rock-salt PbSe (Fm-3m), (001) surface, 12.2 Å film by WC (remark: doubtful: it includes the strain energy of another functional's geometry) -> surface energy 0.23 J/m2
rutile TiO2 (P42/mnm), (110) surface, 6.5 Å film by PBEsol+U (remark: doubtful: it includes the strain energy of another functional's geometry) -> surface energy 0.51 J/m2 [observed: TiO2 (rutile, P42/mnm): mean surface energy = 2.2 J/m² (surface enthalpy)]
Li2MnCoAs2 (P-4m2), (001) slab, 6.2 Å film by PBE (remark: doubtful) -> surface energy 0.33 J/m2
Cr3Fe2 (C2/m), (100) surface, 11.4 Å film by MEAM (force field) -> surface energy 2.29 J/m2